Crystal  Symmetry  measured  Method  Remark  Formation enthalpy [eV/atom]
V3Mo5  P4/mmm  -  HSE06  -  -0.15
Ge2BiSb3Te8  Pm, monoclinic  -  optB88-vdW  doubtful: it includes the strain energy of another functional's geometry  -0.12
Sc5SiSe4  I4/m, tetragonal  -  r2SCAN  -  -1.69
La3Rh2PtSn3  P-62m, hexagonal  -  r2SCAN+SOC  doubtful: it includes the strain energy of another functional's geometry  -0.99
VMo4Ir5  P4/mmm, tetragonal  -  PBEsol  -  -0.34
Al3AsP2  Cc  -  LDA  -  -0.59
Zr2Au2In  P42/mnm  -  PBEsol  -  -0.60
Ti2Ga3  P4/m, tetragonal  -  r2SCAN+SOC  doubtful: it includes the strain energy of another functional's geometry  -0.51
CuGa3Ge  P3121, trigonal  -  optPBE-vdW  doubtful: it includes the strain energy of another functional's geometry  0.05
Pt2CuIn4  R-3m, rhombohedral  -  MACE-MPA-0 (machine-learned potential)  -  -0.34
PdTeO3  P21/m, monoclinic  -  HSE06  doubtful: it includes the strain energy of another functional's geometry  -0.76
Cu2Ga4P2Se3S  C2, monoclinic  -  PET-OMAD-S (machine-learned potential)  -  -0.46
orthorhombic CaTiO3  Pnma, orthorhombic  formation enthalpy -1660.6 kJ/mol (298 K)  rSCAN  doubtful: it includes the strain energy of another functional's geometry  -3.50
HfCoGe2  P4/nmm, tetragonal  -  r2SCAN  -  -0.44
Ba2SrNb2O8  R-3m, rhombohedral  -  LDA  doubtful: it includes the strain energy of another functional's geometry  -3.29
MgHgS2  Cm  -  PBEsol  -  -0.79
Pb4Si4Ge5C3  Imm2, orthorhombic  -  PET-MAD-S 1.6 (machine-learned potential)  -  0.50
Zr3Ti3Sn2Pb  P-62m, hexagonal  -  LDA  doubtful: it includes the strain energy of another functional's geometry  -0.41
Bi6Te7S  Cm, monoclinic  -  LDA  doubtful: it includes the strain energy of another functional's geometry  -0.17
Hf5Fe4Pd  P4/mmm, tetragonal  -  r2SCAN  -  -0.22
SrCo3Rh2P2  Cm, monoclinic  -  optB86b-vdW  doubtful: it includes the strain energy of another functional's geometry  -0.52
W2Sn2TeS7  P1, triclinic  -  BEEF-vdW  doubtful: it includes the strain energy of another functional's geometry  -0.27
In4Fe3RuGa4  Imm2, orthorhombic  -  PBEsol  -  0.12
Mg2GeSiAs4  I-4, tetragonal  -  PBEsol  -  -0.26